Calculated properties

| Compound | Symmetry | Theory | DOS near EF (about ±0.4 eV) [states/eV per atom] |
|---|---|---|---|
| Nb2CN | Amm2 | LDA | 0.399 |